## MgZr3C (Pm-3m)
DFT-HSE06 results
remark: doubtful: it includes the strain energy of another functional's geometry
E<sub>f</sub>: -0.43 eV per atom

## Pd<sub>2</sub>Co<sub>5</sub> (Immm, no. 71), in the ferromagnetic phase
GAM results
remark: doubtful: it includes the strain energy of another functional's geometry
E<sub>f</sub>: 0.08 eV per atom

## Ga<sub>2</sub>Mg<sub>2</sub>O<sub>5</sub> (P6<sub>3</sub>/mmc, no. 194)
MACE-MPA-0 (machine-learned potential) results
E<sub>f</sub>: -2.31 eV per atom

## PdTl<sub>2</sub>O<sub>2</sub> (Immm, no. 71)
MACE-MPA-0 (machine-learned potential) results
E<sub>f</sub>: -0.57 eV per atom

## Mg2ZnCdSeTe3 (Pm)
DFT-r2SCAN results
E<sub>f</sub>: -0.87 eV per atom

## HgAg<sub>4</sub>Ge<sub>2</sub>S<sub>7</sub> (Cc, no. 9)
DFT (LDA) results
remark: doubtful: it includes the strain energy of another functional's geometry
E<sub>f</sub>: -0.28 eV per atom

## Li<sub>5</sub>PSe (P4/mmm, no. 123)
RPA@r2SCAN results
E<sub>f</sub>: -1.03 eV per atom

## ZnCdMg<sub>2</sub>S<sub>4</sub> (P3m1, no. 156)
MACE-MPA-0 (machine-learned potential) results
E<sub>f</sub>: -1.06 eV per atom

## PtHf<sub>3</sub>S<sub>4</sub>Te<sub>4</sub> (R3m, no. 160)
DFT-HSE06 results
remark: doubtful: it includes the strain energy of another functional's geometry
E<sub>f</sub>: -1.11 eV per atom

## NiCe (Cmcm, no. 63)
RPA@r2SCAN results
remark: doubtful: it includes the strain energy of another functional's geometry
E<sub>f</sub>: -0.27 eV per atom
experiment: formation enthalpy -60.6 kJ/mol (298 K, high temperature calorimetry)

## SnCr<sub>3</sub> (Pm-3n, no. 223)
DFT-HSE06 results
remark: doubtful: it includes the strain energy of another functional's geometry
E<sub>f</sub>: 1.15 eV per atom

## SnCs<sub>2</sub>F<sub>2</sub>Br<sub>4</sub> (C2/m, no. 12)
SevenNet-0+D3(BJ) (machine-learned potential) results
E<sub>f</sub>: -1.91 eV per atom